Within r2SCAN+U+rVV10, Mn(H2PO4)2·4H2O (space group P-1) is found to have an elastic constant C45 of -3.5 GPa, an elastic constant C46 of 2.9 GPa and an elastic constant C56 of -4.6 GPa.

Within r²SCAN, Pt2MgCaSi2 (space group P-3m1) is found to have an elastic constant C11 of 223 GPa, an elastic constant C12 of 97.8 GPa, an elastic constant C13 of 63.4 GPa, an elastic constant C33 of 110 GPa, an elastic constant C44 of 34.9 GPa and an elastic constant C14 of 7.9 GPa.

Within r2SCAN+U, monoclinic Li2CoS2O8 is found to have an elastic constant C44 of 40.7 GPa, an elastic constant C55 of 26.1 GPa, an elastic constant C66 of 29.9 GPa, an elastic constant C15 of 4.0 GPa, an elastic constant C25 of 1.3 GPa and an elastic constant C35 of -2.1 GPa.

Within r²SCAN, TmFe2Ge2 (space group I4/mmm) is found to have an elastic constant C11 of 171 GPa, an elastic constant C12 of 102 GPa, an elastic constant C13 of 76.7 GPa, an elastic constant C33 of 201 GPa, an elastic constant C44 of 56.6 GPa and an elastic constant C66 of 85.0 GPa.

In2Pt4Y3 (space group C2/m) was studied in r²SCAN, where its elastic constant C44 equals 44.7 GPa, its elastic constant C55 equals 39.9 GPa, its elastic constant C66 equals 42.4 GPa, its elastic constant C15 equals 10.9 GPa, its elastic constant C25 equals 14.3 GPa and its elastic constant C35 equals 9.4 GPa.

Within r²SCAN, Ta2AgBa3O9 (space group C2/m) (remark: elastically unstable) is found to have an elastic constant C46 of 66.4 GPa.

Sc6SeS3 (space group P21/m) was studied in r²SCAN, where its elastic constant C46 equals 9.1 GPa.

Within r²SCAN, La6CN3F2 (space group C2/m) is found to have an elastic constant C44 of 61.2 GPa, an elastic constant C55 of 62.7 GPa, an elastic constant C66 of 50.1 GPa, an elastic constant C15 of -13.6 GPa, an elastic constant C25 of 15.2 GPa and an elastic constant C35 of 0.8 GPa.

Within r²SCAN, TiVMo (space group Imma) is found to have an elastic constant C11 of 301 GPa, an elastic constant C12 of 137 GPa, an elastic constant C13 of 150 GPa, an elastic constant C22 of 233 GPa, an elastic constant C23 of 151 GPa and an elastic constant C33 of 248 GPa.

Cr3Al8 (space group C2/m) was studied in r²SCAN, where its elastic constant C44 equals 105 GPa, its elastic constant C55 equals 72.5 GPa, its elastic constant C66 equals 98.7 GPa, its elastic constant C15 equals 0.6 GPa, its elastic constant C25 equals -11.1 GPa and its elastic constant C35 equals 6.6 GPa.

YMn3Si2 (space group C2/m) was studied in r²SCAN, where its elastic constant C11 equals 99.5 GPa, its elastic constant C12 equals 65.3 GPa, its elastic constant C13 equals 44.5 GPa, its elastic constant C22 equals 155 GPa, its elastic constant C23 equals 47.2 GPa and its elastic constant C33 equals 162 GPa.

orthorhombic molybdenum monoboride was studied in r²SCAN, where its elastic constant C11 equals 558 GPa, its elastic constant C12 equals 216 GPa, its elastic constant C13 equals 186 GPa, its elastic constant C22 equals 548 GPa, its elastic constant C23 equals 211 GPa and its elastic constant C33 equals 585 GPa.

Within r2SCAN+rVV10, EuIn2P2 (space group P63/mmc) is found to have an elastic constant C11 of 116 GPa, an elastic constant C12 of 34.9 GPa, an elastic constant C13 of 35.3 GPa, an elastic constant C33 of 104 GPa and an elastic constant C44 of 34.5 GPa.

Within r²SCAN, Mg2Nb2O7 (space group P-1) is found to have an elastic constant C24 of 13.2 GPa, an elastic constant C25 of 15.0 GPa, an elastic constant C26 of 7.9 GPa, an elastic constant C34 of -9.6 GPa, an elastic constant C35 of 12.0 GPa and an elastic constant C36 of 1.5 GPa.

Within r²SCAN, AlZnGe2As4 (space group Fmm2) is found to have an elastic constant C11 of 96.3 GPa, an elastic constant C12 of 50.0 GPa, an elastic constant C13 of 32.5 GPa, an elastic constant C22 of 120 GPa, an elastic constant C23 of 60.1 GPa and an elastic constant C33 of 79.1 GPa.

Within r2SCAN+rVV10, Sn4Se3S2 (space group C2/m) is found to have an elastic constant C11 of 56.1 GPa, an elastic constant C12 of 37.5 GPa, an elastic constant C13 of 34.1 GPa, an elastic constant C22 of 75.7 GPa, an elastic constant C23 of 26.2 GPa and an elastic constant C33 of 65.7 GPa.

Within r2SCAN+rVV10, BiCa2Cs2Sb (space group P4mm) is found to have an elastic constant C11 of 38.1 GPa, an elastic constant C12 of 6.5 GPa, an elastic constant C13 of 12.9 GPa, an elastic constant C33 of 29.7 GPa, an elastic constant C44 of 4.5 GPa and an elastic constant C66 of 16.7 GPa.

Y5TeSe4 (space group C2/m) was studied in r2SCAN+rVV10, where its elastic constant C46 equals -28.1 GPa.

Within r²SCAN, Zn4Cu2Hf (space group I4/mmm) is found to have an elastic constant C11 of 203 GPa, an elastic constant C12 of 104 GPa, an elastic constant C13 of 72.4 GPa, an elastic constant C33 of 247 GPa, an elastic constant C44 of 41.5 GPa and an elastic constant C66 of 65.0 GPa.

Within r²SCAN, RhNb2Ti (space group P4mm) is found to have an elastic constant C11 of 248 GPa, an elastic constant C12 of 183 GPa, an elastic constant C13 of 134 GPa, an elastic constant C33 of 274 GPa, an elastic constant C44 of 65.6 GPa and an elastic constant C66 of 67.3 GPa.

Within r²SCAN, Ru3Ni3Ta2 (space group Pmmm) is found to have an elastic constant C44 of 174 GPa, an elastic constant C55 of 170 GPa and an elastic constant C66 of 167 GPa.

Hf4NiPt3 (space group Pm) was studied in r²SCAN, where its elastic constant C11 equals 254 GPa, its elastic constant C12 equals 166 GPa, its elastic constant C13 equals 151 GPa, its elastic constant C22 equals 265 GPa, its elastic constant C23 equals 152 GPa and its elastic constant C33 equals 205 GPa.

C20H18CdN2O10 (space group P-1) was studied in r2SCAN+rVV10, where its elastic constant C44 equals 3.5 GPa, its elastic constant C55 equals 7.6 GPa, its elastic constant C66 equals 14.2 GPa, its elastic constant C14 equals 3.4 GPa, its elastic constant C15 equals -3.0 GPa and its elastic constant C16 equals -20.0 GPa.

AlFe2 (space group Cmcm) was studied in r²SCAN, where its elastic constant C44 equals 42.4 GPa, its elastic constant C55 equals 126 GPa and its elastic constant C66 equals 127 GPa.

Al2Mn (space group I41/amd) was studied in r²SCAN, where its elastic constant C11 equals 175 GPa, its elastic constant C12 equals 56.1 GPa, its elastic constant C13 equals 56.6 GPa, its elastic constant C33 equals 174 GPa, its elastic constant C44 equals 84.4 GPa and its elastic constant C66 equals 90.0 GPa.

ScNH3Br3 (space group P-1) was studied in r2SCAN+rVV10, where its elastic constant C24 equals -2.6 GPa, its elastic constant C25 equals -1.5 GPa, its elastic constant C26 equals 4.7 GPa, its elastic constant C34 equals -0.2 GPa, its elastic constant C35 equals -3.8 GPa and its elastic constant C36 equals 0.8 GPa.

SRO (space group P21/m) was studied in r²SCAN, where its elastic constant C44 equals 75.0 GPa, its elastic constant C55 equals 30.2 GPa, its elastic constant C66 equals 73.2 GPa, its elastic constant C15 equals 5.8 GPa, its elastic constant C25 equals 4.8 GPa and its elastic constant C35 equals 16.3 GPa.

Within r2SCAN+rVV10, C10H4O9Sr2 (space group C2/c) is found to have an elastic constant C44 of 13.4 GPa, an elastic constant C55 of 17.1 GPa, an elastic constant C66 of 31.0 GPa, an elastic constant C15 of -21.9 GPa, an elastic constant C25 of -5.5 GPa and an elastic constant C35 of -4.0 GPa.

Within r²SCAN, Al2YGe2 (space group P-3m1) is found to have an elastic constant C11 of 123 GPa, an elastic constant C12 of 55.2 GPa, an elastic constant C13 of 55.3 GPa, an elastic constant C33 of 135 GPa, an elastic constant C44 of 57.5 GPa and an elastic constant C14 of 16.9 GPa.

Cu2Se3O6 (space group P-1) was studied in r2SCAN+rVV10, where its elastic constant C24 equals -2.8 GPa, its elastic constant C25 equals -5.0 GPa, its elastic constant C26 equals -0.6 GPa, its elastic constant C34 equals 10.5 GPa, its elastic constant C35 equals -4.8 GPa and its elastic constant C36 equals -3.1 GPa.

Within r²SCAN, Al2BaGeS6 (space group P1) is found to have an elastic constant C11 of 73.3 GPa, an elastic constant C12 of 21.2 GPa, an elastic constant C13 of 12.5 GPa, an elastic constant C22 of 70.4 GPa, an elastic constant C23 of 21.4 GPa and an elastic constant C33 of 71.5 GPa.

Within r2SCAN+U, Ta2CoMg2O8 (space group C2/c) is found to have an elastic constant C11 of 241 GPa, an elastic constant C12 of 108 GPa, an elastic constant C13 of 101 GPa, an elastic constant C22 of 257 GPa, an elastic constant C23 of 114 GPa and an elastic constant C33 of 288 GPa.